Calculations on Cl in place of one Pd atom in the top plane of the Pd(111) surface (Cl relaxes off the site) with BEEF-vdW on rescaled rev-vdW-DF2 geometries (remark: the same calculation in rev-vdW-DF2 missed its lab check on pure metals) yield a Cl-for-Pd substitutional energy with μ(Cl) = E(HCl, gas) − ½E(H2, gas) and μ(Pd) = E(solid Pd) per atom of -0.07 eV and a ΔE_seg (this site minus the equivalent site at 4.5 Å depth) of -2.11 eV.
Calculations on a Fe-on-Ti substitution in cubic TiSrO3 (No. 221) with r²SCAN with HSE06 band edges (remark: less sure for a partly filled d or f shell; the host's gap is unsure; this method missed its lab check) yield an ε(+/-) − Ev of 1.43 eV, an Ec − ε(+/-) of 1.90 eV, an ε(-/2-) − Ev of 2.83 eV and an Ec − ε(-/2-) of 0.50 eV.